DFT results

| compound | system | theory | remark | result |
|---|---|---|---|---|
| amorphous indium gallium oxide with an atomic In:Ga ratio of 1:5 | Ga atom (bonded to 5 O; 3.21 Å from the defect) at an O vacancy (charge +2; the missing O was bonded to 3 Ga; nearest metals Ga at 1.8 Å, Ga at 2.0 Å, Ga at 2.3 Å, Ga at 2.5 Å and Ga at 3.2 Å) | r²SCAN | such values missed their lab check; a learned potential made the glass; includes a lasting rearrangement of the glass | quadrupole coupling C_Q of ⁷¹Ga 27.0 MHz; field-gradient asymmetry η 0.35 |
| Al₂O₃ (amorphous, 7.2 surface F per nm²) | C atom (bonded to 3 H and Al; one of 2 alike) of intact adsorbed AlMe2(OiPr), adsorbate coverage of 0.90 per nm² | HSE06 ΔSCF on r²SCAN+rVV10 geometries | its lab check passed, but had no case like this; one small patch, and a learned potential made the glass; the surface is metastable, as it has a lower form; a bond of the surface opens | core-level C 1s binding energy (from the vacuum level of the adsorbate-free surface, calibrated to one measured line) 289.17 eV |
| Ge_Ti in a-TiSi | arithmetic mean over sites | RPBE on r²SCAN geometries | not checked against measurements; a learned potential made the glass | substitution energy (against bulk Ge and bulk Ti) 1.44 eV |
| bare wurtzite ZnO(10-10) | O atom (bonded to H and C; donating an H bond to O) of intact adsorbed HCOOH, coverage 0.75 per nm² | HSE06 ΔSCF on r²SCAN+rVV10 geometries | not checked against measurements; at best metastable, as a reacted form is lower | core-level O 1s binding-energy shift (relative to O bonded to H and C in gaseous HCOOH) -2.80 eV |